Calculated properties

## amorphous multicomponent oxide with In, Ga and Zn cations in a mole ratio of 1:2:1, Ga atom (neighbours O at 1.81, 1.82 and 1.90 Å; nearest metal Zn at 2.78 Å; 1.78 Å from the defect) with the most spin in its sphere at an O vacancy (charge +1; the missing O was bonded to 1 In, 2 Ga and 1 Zn; nearest metals Ga at 1.8 Å, In at 1.9 Å, Ga at 2.1 Å, Zn at 2.5 Å and Zn at 3.5 Å)
LAK on r²SCAN geometries results
remark: not checked against measurements; a learned potential made the glass; the isotropic part lacks core polarization; this form is never the stable one in HSE06
⁶⁹Ga Fermi-contact hyperfine constant: 984 MHz
⁶⁹Ga hyperfine tensor eigenvalue closest to zero: 914 MHz
intermediate-magnitude principal component of the gallium-69 hyperfine interaction: 921 MHz
largest-magnitude principal value of the ⁶⁹Ga hyperfine tensor: 1118 MHz